Computed values

| crystal | space group | theory | result |
|---|---|---|---|
| OsOCl2 | Immm | r²SCAN+rVV10 | average volume of osmium atoms by Bader partitioning 13.3 Å3; average volume of oxygen atoms by Bader partitioning 12.4 Å3; average volume of chlorine atoms by Bader partitioning 23.6 Å3 |
| tin disulfide (SnS2) | R-3m | r²SCAN+rVV10 | average volume of tin atoms by Bader partitioning 14.4 Å3; average volume of sulfur atoms by Bader partitioning 27.4 Å3 |
| AlIn2MgSr | I-4m2 | r²SCAN | average volume of strontium atoms by Bader partitioning 21.5 Å3; average volume of magnesium atoms by Bader partitioning 8.1 Å3; average volume of indium atoms by Bader partitioning 39.5 Å3; average volume of aluminum atoms by Bader partitioning 22.8 Å3 |
| C5H9ClN6O2 | P21 | r²SCAN+rVV10 | average volume of carbon atoms by Bader partitioning 8.0 Å3; average volume of hydrogen atoms by Bader partitioning 4.5 Å3; average volume of oxygen atoms by Bader partitioning 15.5 Å3; average volume of nitrogen atoms by Bader partitioning 13.6 Å3; average volume of chlorine atoms by Bader partitioning 33.0 Å3 |
| InSr3Ba4 | P4/mmm | r²SCAN | average volume of barium atoms by Bader partitioning 47.3 Å3; average volume of strontium atoms by Bader partitioning 69.2 Å3; average volume of indium atoms by Bader partitioning 53.7 Å3 |
| MnNbB4 | Pbam | r²SCAN | average volume of niobium atoms by Bader partitioning 11.6 Å3; average volume of manganese atoms by Bader partitioning 8.5 Å3; average volume of boron atoms by Bader partitioning 7.7 Å3 |
| C10H8N8 | P-1 | r²SCAN+rVV10 | average volume of carbon atoms by Bader partitioning 8.5 Å3; average volume of hydrogen atoms by Bader partitioning 5.1 Å3; average volume of nitrogen atoms by Bader partitioning 14.2 Å3 |
| GaAu6Sb2 | C2/m | r²SCAN | average volume of gold atoms by Bader partitioning 22.5 Å3; average volume of gallium atoms by Bader partitioning 14.5 Å3; average volume of antimony atoms by Bader partitioning 23.5 Å3 |